Simulation summary

Q: What does TASK on r²SCAN+rVV10 geometries give for Sb-doped 2H-WS₂ (P63/mmc) with 1% of S sites substituted (3.7×10²⁰ cm⁻³) (bulk layered structure, periodically repeated neutral impurities, r2SCAN+rVV10 lattice of the pure host, spin-orbit coupling not included) (remark: not checked against measurements)?
A: The energy of the conduction valley at 0.25 of the way from K to H relative to the band edge in the undoped host is 0.022 eV and the doping-induced change in the separation from the CB minimum of the conduction valley at 0.25 of the way from K to H is 0.025 eV.